DFT results

crystal & symmetry & case & theory & least plasma energy over polarisations [eV] & ratio of the second-greatest to the greatest of the three principal plasma energies & width of the clear window above the lowest plasmon [eV] & reflectance at 555 nm [%] & plasmonic quality −ε1/ε2 at 555 nm & lightness L* \\
\hline
Cs₂K₅GaAs₂ & C2/m & wavelength: 555, thickness: 200 & DFT-r2SCAN & 0.23 & 0.98 & 0.35 & 8 & 0.00 & 33 \\